[r2SCAN+rVV10] ZnO (wurtzite), Mg content 33.3% of cation sites, (0001) film, ε_xx = ε_yy = +2%, single SQS cell (Zn32Mg16O48), single ferroelectric domain (remark: not checked against measurements): C11 = 201 GPa, C12 = 116 GPa, C13 = 107 GPa, C33 = 147 GPa, C44 = 49 GPa
[DFT (r2SCAN)] cubic W (tungsten) (space group #229), stretched equally in all directions within (100), thickness unconstrained: change in volume when biaxially strained by 0.8% = 1.0 %, change in volume when biaxially strained by 2% = 2.6 %, change in volume when biaxially strained by 4% = 5.3 %, change in volume when biaxially strained by 6% = 7.9 %, change in volume when biaxially strained by 8% = 10.2 %, change in volume when biaxially strained by 9% = 11.1 %
[B2GP-PLYP-D3(BJ)//ωB97X-D3(BJ)] gas-phase dissociative ionization e⁻ + SiH(OMe) → SiH + OCH3⁺ (rearranged) + 2 e⁻ (remark: not checked against measurements): reaction threshold energy from thermochemistry at 0 K = 11.81 eV
[PBE0-D3(BJ)] gas-phase reaction SiH3(OMe) → SiH4 + HCHO (remark: not checked against measurements): enthalpy change of the reaction at 298 K = 174.0 kJ mol⁻¹, entropy of reaction at 298 K and 1 bar = 127 J/(mol K)
[scalar-relativistic r2SCAN] two-atom system of uncharged Pd and In in free space, ΔE = E_pair − ΣE_atom, lowest electronic state identified (remark: not checked against measurements): energy relative to the separated atoms at R = 1.4 Å = 43.59 eV, energy relative to the separated atoms at R = 1.5 Å = 26.91 eV, energy relative to the separated atoms at R = 1.6 Å = 16.06 eV, energy relative to the separated atoms at R = 1.8 Å = 4.454 eV, energy relative to the separated atoms at R = 2 Å = -0.305 eV, energy relative to the separated atoms at R = 2.2 Å = -2.081 eV
[HISS + transition-state theory with r2SCAN prefactors] H interstitial in amorphous Ga-Zn-O (Ga:Zn = 1:1), sample-averaged (remark: a learned potential made the glass; the activation energy is too high, to judge by measurements): activation energy of diffusion for the defect in the +1 charge state, 100–400 °C = 1.34 eV
[RPBE//rev-vdW-DF2] reaction Si2* → 2 Si* on Si-terminated NiSi2(111) (remark: an adsorbate's atoms are at most weakly bonded to each other): barrier height from the adsorbed reactant to the transition state = 0.06 eV
[PBEsol ΔSCF on r2SCAN+rVV10 geometries] uncovered, distorted (100) face of TaN in its cubic phase, F atom (in C4F6; bonded to C; F-C 1.34 Å; one of 2 alike) of reacted octafluorocyclobutane (split into C4F6 (on Ta) and 2 × F (on Ta)), θ = 0.65 nm⁻² (remark: not checked against measurements; the thin slab distorts; the surface is metastable, as it has a lower form; the slab is probably too thin, so it may be 0.4 eV off; other products may be lower): F 1s binding energy plus the adsorbate-free surface's work function minus the 1s binding energy of F bonded to C in gaseous C4F8 = -2.57 eV
[r2SCAN+rVV10] α-cristobalite SiO2(101) with 4.9 Si-CH3 per nm², N atom (in C2H6N; bonded to 2 C, and to Si of the surface) of reacted Sn(NMe2)4 (split into C7H21N3Sn (with CH3 from the slab, with no bond to the surface) and C2H6N (on Si)), coverage 0.61 per nm² (remark: other products may be lower): length of the shortest nitrogen–carbon bond = 1.44 angstrom, max. N-C bond distance = 1.46 angstrom, N–Si bond length to the surface = 1.70 angstrom, height along the surface normal, measured from the adsorbate-free slab's topmost heavy atom = -0.5 angstrom
[HSE06-D3(BJ)//r2SCAN+rVV10] Si(100)-(2×1), with one H on each dimer atom, reaction Si-H* + Hf(NEtMe)4 → Si-NEtMe* + HfH(NEtMe)3 (Hf(NEtMe)4 = tetrakis(ethylmethylamido)hafnium), 1.18 nm² cell (remark: r2SCAN+rVV10 missed its lab check on barriers; a higher saddle may lie on the way; an unconfirmed saddle; crowded by its periodic images): reaction barrier from the adsorbed state = 1.01 eV, TS energy relative to separated reactants = 0.05 eV
[r2SCAN-D4//PBE0-D3(BJ)] gas-phase reaction ZrPh(OMe)3 → Zr(OMe)3 + Ph (remark: not checked against measurements): bond dissociation enthalpy, ΔH_298 = 312.8 kJ mol⁻¹
[r2SCAN on PBEsol geometries] cubic Rh (rhodium) (space group #225), randomly placed interstitial O atoms, N_defects/N_sites = 5.8/100: approximate relative contribution of rhodium to the PDOS at E_F = 100 %, approximate relative contribution of oxygen to the PDOS at E_F = 0.0 %
[DFT (r2SCAN)] V_O in amorphous In-Ga-O (In:Ga = 1:5 at. ratio), Δμ = 0 relative to ½O2, E_F = CBM, sample 4 with 180 atoms (remark: a learned potential made the glass; not checked against measurements; corrected for the glass's own relaxation): combined formation (lowest) and long-range migration energy, E_f + E_b, in the +2 charge state = 3.94 eV
[HSE06 on r2SCAN geometries] low-density a-InGaZnO4 model with ρ = 5.53 g·cm⁻³, O atom (bonded to 3 Ga; 2.73 Å from the defect) at an O vacancy holding one H (charge +1; as H on metal; the missing O was bonded to 1 In and 2 Ga; nearest metals Ga at 1.7 Å, In at 2.2 Å, Ga at 2.5 Å, Zn at 3.0 Å and Ga at 3.5 Å) (remark: such values missed their lab check; a learned potential made the glass): ¹⁷O NMR quadrupolar coupling parameter C_Q = 5.17 MHz
[r2SCAN+rVV10] InCl3 adsorbed on bare TiN(100), coverage 0.86 per nm², intact (remark: partly dissociated, with a bond stretched by over 18%): net atoms-in-molecules (Bader) charge on the adsorbate = -1.44 e, ΔΦ_ads = 1.34 eV
[ωB97M-V/SMD//B3LYP-D4] Si-Si bond cleavage in Si(OH)3-SiH3 (a cluster model of silicon) by HCl in aqueous solution, 3 more waters included explicitly, 1 mol dm⁻³ etchant with its components already associated, proceeds directly with no adduct (remark: this method missed its lab check): Gibbs energy change ΔG for forming the prereaction complex from the separated reactants at 25 °C = 14.6 kJ mol⁻¹, free energy of activation (ΔG‡) measured from the separate reactants for Si-Si bond rupture accompanied by Si-Cl bond formation and 2 hydrogen transfers at 25 °C = 120.7 kJ mol⁻¹, relative free energy of the product complex (PC) at 25 °C, with the sum of the isolated reactants set to zero = -73.0 kJ mol⁻¹
[hybrid DFT (HSE06)] an N vacancy near the interface of SiO2 on GaN(1-100), 1.8 Å into the GaN from interface 2, at a site bonded to 4 Ga (remark: one site in one model; one charge is only metastable; this method missed its lab check): -1/-3 trap level above the GaN valence band edge = 4.65 eV, (-1/-3) charge transition level below the CBM of GaN = -1.44 eV, E_t − E_v (-1/-3), a-SiO2 = 5.92 eV, E_C − E_t (-1/-3, a-SiO2) = 1.55 eV
[r2SCAN+rVV10] zb-Al0.75Sc0.25N supercell whose cation sublattice is 4.17% beryllium and whose anion sublattice is 4.17% oxygen, fully relaxed Al34Sc12Be2N46O2 supercell, one special quasi-random structure (remark: not checked against measurements): lattice parameter a = 4.478 angstrom
[DFT (r2SCAN)] cubic yttrium oxide, C in an interstitial position (C_i), in the energetically most favorable arrangement on its migration route (remark: a rival form or path lies close; not checked against measurements): minimum eigenvalue of the elastic dipole tensor P(q = +4), electron chemical potential at the VBM (positive for a defect that expands the host) = 12.6 eV, intermediate principal component of the defect elastic dipole in charge state +4, Fermi energy at the valence-band maximum, positive for a defect that expands the host = 17.1 eV, largest principal value of the elastic dipole tensor in charge state +4 with the Fermi level at the VBM (positive for lattice expansion) = 19.6 eV
[LDA on PBEsol geometries] Cu3Al (space group Pmmn), antisite disorder, long-range order parameter 0.75, where 1 is ordered and 0 random: N(E_F) = 0.32 states/(eV atom), energy per atom relative to the perfect crystal = 0.036 eV atom⁻¹
[r2SCAN+rVV10] Ga-doped tetragonal (P42/nmc) ZrO2 with Ga on 6.25% of cation sites and compensating vacancies on 1.56% of O sites, epitaxially strained to the (111) plane of the polar phase at -2% biaxial strain, in its own lowest-energy orientation, single Zr30Ga2O63 SQS: average Bader charge of Ga = 2.00 e, average Bader charge of Zr = 2.69 e, average Bader charge of O = -1.34 e
[r2SCAN+rVV10] vacuum-separated HfO2 (110) slab containing 8 cation planes and constructed from the cubic structure (space group Fm-3m), 3 H2O(ads) per side per cell, cell area 36 Å² (remark: not checked against measurements; the film left that phase as it relaxed, and what it became depends on the search; some molecules are loosely bound and turn easily; sensitive to the arrangement of H): average cation Bader charge in cation layer 7 (counted from the surface with the higher vacuum level) = 2.66 e, average cation Bader charge in cation layer 8 (counted from the surface with the higher vacuum level) = 2.68 e
[transition-state theory on r2SCAN+rVV10 (no better than guessing on published processes)] uncovered Ru(0001) vs. NH2/NH-terminated amorphous Si3N4 (4.3 and 4.3 per nm² respectively), initial uptake of (diisopropylamino)silane after the inhibitor (dimethylamino)trimethylsilane (100 Pa; a layer with a one-molecule gap in each cell wherever it stays), under 10 Pa of precursor (remark: this method missed its lab check on sticking probabilities; first steps on ideal surfaces, not a film's selectivity; one patch of a glass that a learned potential made; the slab has a lower form; this approach missed its lab check on selectivity; uptake on Ru(0001) may be too high; uptake on Si3N4 may be too low): lg of the substrate-to-substrate uptake rate ratio, Ru(0001) divided by Si3N4, T = 150 °C = 12.6, lg of the substrate-to-substrate uptake rate ratio, Ru(0001) divided by Si3N4, T = 250 °C = 11.4, lg of the substrate-to-substrate uptake rate ratio, Ru(0001) divided by Si3N4, T = 350 °C = 10.6
[DFT (r2SCAN)] Si at the (11-24)[1-100] symmetric tilt grain boundary in hcp Ru, one solute atom per 0.65 nm² (remark: only its sign was checked against measurements; the host has moments that may be an artifact): change in Griffith work of interfacial separation per solute atom (Rice-Wang, negative if embrittling), solute at the energetically preferred site on either fracture surface = -0.78 eV, change in ideal work of separation per area, solute in its most stable free-surface site on either side = -0.19 J m-2